DFT results

When SnTiGe2Te2 (No. 99) (+1.2% uniaxial deformation along [001]) is calculated with PBEsol, the atomic volume is 22 Å³ per atom.
When La2Ru4SiGe3N2 (No. 38) is calculated with r2SCAN, the atomic volume is 17 Å³ per atom.
We ran PBEsol on ZnSiO3 (Ibam) and found that its static dielectric constant ε_0 is 6.
When BaMoO4 (P21/m) is calculated with r2SCAN (remark: doubtful), the orientationally averaged effective hole mass (harmonic average) is 3.064 mₑ.